Computed values

bixbyite In2O3 (Ia-3), Cl on O's site, charge +1, no free-carrier scattering, 1e20 defects/cm³ / PBEsol (partly with r²SCAN force constants) + T-matrix and Boltzmann transport (remark: the same calculation in r2SCAN missed its lab check on dopants that give free carriers; the defect's scattering is probably a little low) / thermal conductivity (lattice part, 200 K): 18.5 W/m·K / thermal conductivity (lattice part, 400 K): 8.51 W/m·K / thermal conductivity (lattice part, 600 K): 5.78 W/m·K
dissociation of SiCl3OC(CH3)(CHC(CH3)(O))* into SiCl2OC(CH3)(CHC(CH3)(O))* and Cl* on Si-terminated IrSi(011) (lattice parameters b < a < c) / RPBE//rev-vdW-DF2 (remark: not checked against measurements; a lower, chelated state may have been missed) / energy of reaction with all species adsorbed separately: -1.09 eV